First-principles data

1. TlCu3S2 (space group No. 12): LDA average volume per atom 16.5 Å3/atom
2. Mg3Ru (space group No. 194): HSE03 average volume per atom 17.3 Å3/atom
3. YHTe2 (space group No. 11): rVV10 average volume per atom 29.7 Å3/atom
4. Pb4GeS3Se2 (space group No. 107): r²SCAN average volume per atom 27.0 Å3/atom